Formula & Symmetry & Case & Method & Result \\
\hline
YZr4N4 & I4/m & C substituting for N, 1 in 16 & SOGGA11 & density of states within about 0.4 eV of the Fermi level 0.344 states/eV per atom \\
Ba6Os2N6O & R-3 & - & r²SCAN & density of states within about 0.4 eV of the Fermi level 0.329 states/eV per atom; spin polarisation near the Fermi level 64.58 %; largest spin moment on one atom 0.459 μB \\